Computed values

[MACE-MPA-0 (machine-learned potential)] Ca3Ag2Zn [P4/mmm]: polycrystalline shear modulus in the Voigt-Reuss-Hill approximation = 18.98 GPa, polycrystalline Young's modulus (Hill) = 47.37 GPa, elastic stiffness coefficient c11 = 52.42 GPa, elastic stiffness coefficient c12 = 20.37 GPa, elastic stiffness coefficient c13 = 21.17 GPa, elastic stiffness coefficient c33 = 51.97 GPa
[GGA-PBEsol] Ca5AuSi2 [Fmmm], Al substituting for Si, 1 in 8: DOS within ~0.4 eV of E_F = 0.614 states/eV per atom
[HSE06 hybrid DFT] ScHfCoZn (1 1 0) [P4mm], slab thickness = 9.0 Å: DOS within ~0.2 eV of E_F = 0.425 states/eV per atom, spin polarisation of the electronic states near the Fermi level = 31.70 %, maximum local spin moment = 1.750 μB
[r2SCAN meta-GGA] Rb₄NiO₄ (0 1 0) [C2/m], slab thickness = 12.7 Å: ionization potential (IP) = 3.28 eV
[r2SCAN meta-GGA] W7Cr6 [R-3m]: formation energy per atom = 0.25 eV per atom
[LAK] RaSrCdSb₂ [Cmc2₁]: hole effective mass (harmonic mean over directions) = 0.290 m_e
[r2SCAN+SOC] Ti₂WMoS₈ [Pmm2]: DOS within ~0.4 eV of E_F = 0.496 states/eV per atom
[r2SCAN-L] TiHf₃Se₈ [P2/m]: calculated energy gap = 0.25 eV
[r2SCAN meta-GGA] SnSi₄CGe₄ [P1]: electron band mass = 0.27 m_e
[mBEEF] ScNb₂Rh₉ [P4/mmm] (remark: doubtful: it includes the strain energy of another functional's geometry): formation energy per atom = -0.65 eV per atom
[DFT-LDA] FeCu₄S₄ [I-42m]: DOS within ~0.4 eV of E_F = 0.426 states/eV per atom, spin polarisation of the electronic states near the Fermi level = 35.74 %, maximum local spin moment = 2.981 μB
[HSE06 hybrid DFT] Ga₃Al₂NP₄ (0 1 0) [Cm], slab thickness = 3.7 Å: E_vac − E_CBM = 3.27 eV
[r2SCAN meta-GGA] Ba₂Ir₃O₉ [I23], Ir-site Sb, site fraction 1/6: lattice constant a = 9.475 Å, average bond length at the dopant site (6 nearest neighbors) = 2.002 Å, relative change in volume per atom = 0.729 %
[GGA-PBEsol] In₄HgSe₃ [Pmn2₁]: incompressibility = 34 GPa
[PET-OMAD-S (machine-learned potential)] MoPd₈ [I4/mmm]: average volume per atom = 14.5 Å³ per atom
[MACE-MPA-0 (machine-learned potential)] YAgAl₄Ge₂ (11-20) [R-3m], slab thickness = 6.3 Å: γ_surf = 0.85 J/m2